DFT results

According to r2SCAN+rVV10, Rb₂Sm₂ZrSe₆ (C2/m, #12) has an electron effective mass of 0.72 m_0.

According to r2SCAN, Sr2RuSbO6 (P21/c) has an electron effective mass of 5.50 m_0.

At the r2SCAN level, CaB₂O₄ (calcium metaborate) (Cc, #9) shows an electron effective mass of 3.50 m_0.

According to r2SCAN, FrNa2NbO4 (I-42m) has an electron effective mass of 0.56 m_0.

At the r2SCAN level, Sr₃CaPa₂N₆ (C2/m, #12) shows an electron effective mass of 0.62 m_0.

At the r2SCAN+rVV10 level, RbPbTmBr₆ (P312, #149) shows an electron effective mass of 2.00 m_0.

At the r2SCAN level, Rb3TeF8 (I-42m) shows an electron effective mass of 8.30 m_0.

According to r2SCAN+rVV10, UAsSe₄ (P2/m, #10) has an electron effective mass of 4.60 m_0.